hybrid DFT (HSE06) predicts that Al on Ti's site next to a vacancy of O in rutile TiO2 (space group P42/mnm) (charge 0, spin 1/2, about C1 symmetry, nucleus: O with 3 Ti at 1.87 to 2.01 Å, 2.01 Å from the atom with the most spin) has an isotropic hyperfine interaction with the oxygen-17 nucleus of 7.54 MHz, an axial component of the ¹⁷O hyperfine tensor, (A∥ − A_iso)/2 of -3.82 MHz, a ¹⁷O quadrupolar coupling constant C_Q of 1.22 MHz, a η_Q of 0.88, a Voronoi spin population of the atom of 0.019 electrons and a s-projected spin magnetization within the atom's PAW sphere of -0.001 electrons. r²SCAN+rVV10 predicts that the reaction Si-CH3 + HF → Si-F + CH4 of one molecule with one Si-CH3 bond in Si₂₂C₂₂O₃₃H₆₆ model of organosilicate glass (SiCOH) with a methyl-to-silicon ratio of 1 (at one 1.86 Å bond picked for a low transition state, with the attacked Si bonded to 2 O and 2 C, and the leaving C to 3 H and 1 Si at angles of 110°, 111° and 112° to the bond, at the transition state) (remark: the glass is a bond-switching model) has a partial charge of the attacked silicon from Bader analysis of 3.07 e, an AIM charge on the departing carbon atom of -0.67 e, a Bader charge q of the F from the incoming molecule of -0.79 e and a Bader charge on the transferred H atom of 0.43 e. HSE06 on r²SCAN geometries gives an H atom (of a hydroxyl; nearest O at 0.966 and 2.38 Å; its O has In at 2.16 Å (which has 6 O), Zn at 2.16 Å (5 O), Zn at 2.18 Å (5 O)) at interstitial H (charge +1; as a hydroxyl; nearest metals Zn at 2.6 Å, Zn at 2.6 Å, In at 2.6 Å, Zn at 2.8 Å and Zn at 2.8 Å) in amorphous In-Ga-Zn oxide (In:Ga:Zn = 5:1:6) (remark: such values missed their lab check, which had only other elements; a learned potential made the glass; includes a lasting rearrangement of the glass) a C_Q (e²qQ/h) of ²H of 0.304 MHz and an asymmetry parameter η of the electric field gradient tensor of 0.04. LAK on r²SCAN geometries predicts that interstitial H (charge 0; with a neutral H atom or a hole on O) in amorphous 2:1:3 indium-gallium-zinc oxide (remark: not checked against measurements; a learned potential made the glass; such forms are almost never the stable ones; most sites ionize in HSE06) has a standard deviation σ of the entire electron paramagnetic resonance spectrum due to indium, gallium and hydrogen hyperfine splittings, mean of 4 sites of 13.5 mT, a smallest overall electron spin resonance rms line width due to In, Ga and H hyperfine structure among 4 sites of 8.2 mT, a square root of the second central moment of the full In, Ga and H EPR hyperfine pattern, maximum over 4 sites of 17.0 mT and a site-to-site scatter (1σ, 4 sites) in the standard deviation of the entire EPR pattern arising from In, Ga and H hyperfine interactions of 4.2 mT.